Within DFT (r2SCAN), B₅C₂ [#14] is found to have a Debye mean of the sound speeds of 10.68 km/s, a highest sound speed in any direction of 16.31 km/s, a lowest sound speed in any direction of 8.49 km/s, an acoustic impedance of a polycrystal of 39.7 MRayl and a least lattice thermal conductivity at 300 K by Cahill's model of 1.83 W/(m K).